Computed values

crystal	space group	theory	average volume per atom [A^3/atom]
ZnMo	P2₁/m	DFT (r2SCAN)	14.7